{"formula": "MoPt5", "sg": "Cmmm, orthorhombic", "xc": "PET-OMat-S (machine-learned potential)", "formation energy [eV atom⁻¹]": -0.22}
{"formula": "MgRh2PdB", "sg": "P4/mmm, tetragonal", "xc": "r²SCAN", "formation energy [eV atom⁻¹]": -0.43}